Simulation summary

compound; space group; functional; volume per atom [Å³ per atom]
ilmenite cadmium metastannate; -; PBEsol; 13
KReF6; R-3m; PBEsol; 15
ThCr2Si2-type BaRh2As2; I4/mmm; WC; 21
tetragonal Nb3Cr2; I4/mmm; SevenNet-l3i5 (machine-learned potential); 16